Computed values

amorphous MoO3 with 4.1 OH per nm² (a model of molybdenum's native oxide), carrying the product of O-H* + Ru(EtCp)(NC4H4) → O-Ru(EtCp)* + pyrrole, reaction Ru(EtCp)* + H2 → RuH* + EtCpH, 1.46 nm² cell by HSE06-D3(BJ)//r²SCAN+rVV10 (remark: not checked against measurements; from a constrained structure, not a true saddle; one patch of a glass that a learned potential made; the precursor's own reaction is doubtful) => ΔE‡ (from the adsorbed state) 0.34 eV, ETS − E(separated reactants) 0.20 eV
bare Cu(111), (cyclopentadienyl)trimethoxohafnium adsorbed on a full inhibitor layer of acetylacetone (enol) (bound by Hacac → C5H7O2* + ½ H2; 2.7 per nm²), less one molecule per cell,, 1.48 nm² cell, gas at 10 Pa by transition-state theory on r²SCAN+rVV10 (remark: not checked against measurements; the inhibitors move aside, over an unknown barrier; with estimated vibrations) => log10 of the equilibrium site occupancy (fraction of sites) by the intact molecule at 250 °C, neglecting reactions -8.1